DFT results

compound	symmetry	system	functional	remark	result
(1 1 0)-oriented Ruddlesden–Popper Sr3Ti2O7 surface	I4/mmm, tetragonal	-	r²SCAN	-	γ_surf 1.08 J m⁻²
KNiO2	I-42d, tetragonal	-	r²SCAN	-	formation energy from the elements -1.27 eV/atom
Ba5Fe8Ru2As10	I4/m, tetragonal	treated as non-magnetic	r²SCAN	-	mean atomic volume 19.9 Å³ per atom
LaCu5Si	Pnma, orthorhombic	-	r²SCAN	-	net magnetization 0.00 μB/atom
SrV3NSe4	Amm2, orthorhombic	-	r²SCAN	-	mean atomic volume 21.4 Å³ per atom
(1 0 3)-oriented RbHg2Cd2As3 surface	Pmmm, orthorhombic	-	r²SCAN+rVV10	perhaps lowered by a distortion	γ_surf 0.37 J m⁻²
Li2IrTeSe5	P21/c	-	HSE	-	mass per unit volume 6.23 g/cm3
LaYGa2O6	I-4	-	r²SCAN+rVV10	-	formation energy from the elements -3.05 eV/atom
Mg2V3Mo6N12	P-31m	-	GGA-PBEsol	-	mean atomic volume 9.7 Å³ per atom
Au2GeMoO6	P4/nmm, tetragonal	-	r²SCAN	-	net magnetization 0.00 μB/atom
CaCrSb	P4/nmm, tetragonal	-	r²SCANh	-	mean atomic volume 25.0 Å³ per atom
Cr2TeO6	P42/mnm	-	r²SCAN+U	-	calculated smallest direct band-gap energy E_g,dir 2.15 eV
Ru2IrO5	C2/m, monoclinic	-	r²SCAN	-	maximum local magnetic moment 0.78 Bohr magnetons; saturation magnetisation μ_0M_s 0.00 T; unsigned degree of spin polarisation at E_F 0.00 %
(0001)-oriented TiTaNb3Te2Se6 surface	P63/mmc, hexagonal	-	GGA-PBEsol	-	work function Φ 3.63 eV
MgV2O6	Cmce, orthorhombic	-	r²SCAN+rVV10	-	net magnetization 0.00 μB/atom
BaCu2O3	I41/amd, tetragonal	-	r²SCAN	-	mass per unit volume 6.02 g/cm3; signed distance to the hull of all other phases (positive above) 40 meV atom⁻¹; atomization energy per atom 4.52 eV/atom